ZrHfO₄ (I4₁/amd), (110) facet, film 7.1 angstroms in thickness; GGA-PBEsol; ionization energy: 5.26 eV
Ca₂NBr (R-3m), (11-20) facet, film 5.5 angstroms in thickness; LDA; ionization energy: 3.22 eV
Cs₃Cl₂Br (P-3m1), (11-20) facet, film 12.4 angstroms in thickness; r²SCAN; ionization energy: 5.51 eV
CdTlSbCl₆ (P312), (11-20) facet, film 13.7 angstroms in thickness; r²SCAN; ionization energy: 6.86 eV
CaSrO₂ (P4/mmm), (110) facet, film 22.3 angstroms in thickness; TASK; ionization energy: 3.30 eV
TaKO₃ (C2/c), (010) facet, film 10.6 angstroms in thickness; HSE06; ionization energy: 6.94 eV
Cu2GeSeTe2 (Imm2), (100) surface, 4.2 Å film; vdW-DF-C09; ionization energy: 4.72 eV
NaCdPS4 (I-4), (100) surface, 12.8 Å film; LDA; ionization energy: 5.89 eV